First-principles data

With LDA, we obtain for the (010) surface of RbAgHfTe3 (P21/m) (8.3 Å film) an electron affinity of 3.60 eV.
Calculations on Al₄AsIn₄P₄Sb₃ (R3m, #160) with PET-MAD-S 1.6 (machine-learned potential) yield a shear modulus (Hill average) of 28.75 GPa, a Young's modulus (Hill average) of 74.17 GPa, an elastic constant C11 of 104.1 GPa, an elastic constant C12 of 40.29 GPa, an elastic constant C13 of 32.27 GPa and an elastic constant C33 of 112.1 GPa.
With GGA-PBEsol, we obtain for the Pb₅SSe₂Te₂(11-20) surface (R3m, #160) (6.6 Å film) a surface energy of 0.49 J/m².
Calculations on an oxygen-for-nitrogen substitution (O_{N}) (next to 3 Hf and 3 Zr) in hafnium zirconium nitride (HfZr₂N₃) (P-3m1, #164) (1 in 12) with GGA-PBEsol yield a lattice constant a of 3.206 Å, a lattice constant c of 7.861 Å, a mean distance from the doped site to its 6 nearest neighbours of 2.330 Å and a change in volume per atom of 0.098 %.
With LDA, we obtain for a (100) slab of indium gallium aluminum arsenide (InGaAlAs₃) (about 8 Å thick ({100} on the underlying tetragonal axes)) an electron affinity of 4.12 eV.
With LDA, we obtain for a neutral silicon self-interstitial (Siᵢ) in ordered Si₀.₅Ge₀.₅ (R3m, #160) (under +0.5% of biaxial strain in the (0001) plane ({111} on the underlying cubic axes), 32-atom cell, Si-rich) (remark: doubtful: it includes the strain energy of another functional's geometry) a formation energy of 3.49 eV.
With r²SCAN, we obtain for an aluminum-for-germanium substitution (Al_{Ge}) in Ge₂Te₅Y₂ (P-3m1, #164) (1 in 8) (remark: doubtful: the moment doesn't fit the electron count, so bands are partly filled on this k-mesh) a net spin moment of the cell of 0.774 μB and a largest spin moment on one atom of 0.197 μB.
With GGA-PBEsol, we obtain for the orthorhombic Ag₂O₄S(010) surface (Fddd, #70) (8.5 Å film) an ionization potential of 6.15 eV.
Calculations on an aluminum-for-silicon substitution (Al_{Si}) in vanadium platinum silicide (VPtSi) (F-43m, #216) (25% Al) with LDA (remark: doubtful: the smearing may have much effect on the result) yield a spin polarisation near the Fermi level of 50.44 %, a net spin moment of the cell of 2.323 μB and a largest spin moment on one atom of 0.573 μB.
Calculations on a neutral selenium antisite on the sulfur site (Se_{S}) in ordered GaSe₀.₇₅S₀.₂₅ (P3m1, #156) (32-atom cell) with PBE+D3(BJ) yield a computed widest gap near the Fermi level of 0.925 eV and a computed gap between filled and empty levels of 0.925 eV.
Calculations on AsGa₄N₃ (P-43m, #215) with GGA-PBE yield a volume of 14.3 Å³ per atom.
With GGA-PBEsol, we obtain for a neutral carbon vacancy (V_{C}) (site 1 of 3) in hafnium tantalum carbide (HfTa₄C₅) (R-3m, #166) (40-atom cell) a density of states within about 0.4 eV of the Fermi level of 0.307 states/eV per atom.
With PW91, we obtain for the Cu-Ni compound Cu₃Ni (Pm-3m, #221) (remark: doubtful: it includes the strain energy of another functional's geometry) an energy of mixing from Cu and Ni in the Fm-3m structure of 14.97 meV/atom.
Calculations on a nitrogen-for-oxygen substitution (N_{O}) (site 1 of 3) in ordered Ge₀.₂₅Si₀.₇₅O₂ (Cmmm, #65) (1 in 16) with SevenNet-l3i5 (machine-learned potential) yield a substitution energy of 4.84 eV.
Calculations on an arsenic-for-selenium substitution (As_{Se}) (next to 3 Mo) in tin molybdenum selenide (SnMoSe₄) (P-6m2, #187) (1 in 16) with PET-OMat-S (machine-learned potential) (remark: doubtful: it includes the strain energy of another functional's geometry) yield a substitution energy of 1.23 eV.
Calculations on an isolated sheet of CrGeTe₃ with r²SCAN yield a largest spin moment on one atom of 3.327 μB.